the reaction Ir(hfac)(CO)2* → Ir(CO)2* + hfac* on Ir(111) precovered with 5.6 CO per nm², 1.61 nm² cell, hfac: hexafluoroacetylacetonate; harmonic transition-state theory on rev-vdW-DF2 (remark: this method missed its lab check on clean surfaces' barriers; DFT didn't follow the whole path; may be too fast, as any rise to the separated fragments isn't counted); log10 of the forward rate constant in s⁻¹ at 200 °C: 6.4; log10 of the forward rate constant in s⁻¹ at 300 °C: 7.5; log10 of the forward rate constant in s⁻¹ at 400 °C: 8.4; log10 γ (reaction probability per gas-phase collision with the surface, no blocking by the layer, 300 °C): -0.1
SiH2I2(a) → SiH2I(a) + I(a) on the Si-terminated (110) face of Mo5Si3; harmonic transition-state theory on r2SCAN+rVV10//rev-vdW-DF2 (remark: the same calculation in rev-vdW-DF2 missed its lab check on barriers; the barrier may be too low, as DFT didn't follow the whole path; it probably has a faster way to split); log10 of the forward rate constant in s⁻¹ at 200 °C: 8.2; log10 of the forward rate constant in s⁻¹ at 300 °C: 9.0; log10 of the forward rate constant in s⁻¹ at 400 °C: 9.6; common logarithm of the rate constant of the back reaction in s⁻¹ per site, at 300 °C and unit coverages: 0.6; log10 of the reaction probability per gas-surface collision at 300 °C: 0.0